Calculated properties

* α-Al2O3, N_O-Hf_Al associate, charge +1, spin 1/2, about C1 symmetry, nucleus: Al with 5 O at 1.81 to 2.04 Å and 1 N at 1.93 Å, 1.93 Å from the atom with the most spin: r2SCAN on HSE06 geometries (remark: the sign means little, as η is near 1) quadrupole coupling eQVzz/h of ²⁷Al 4.21 MHz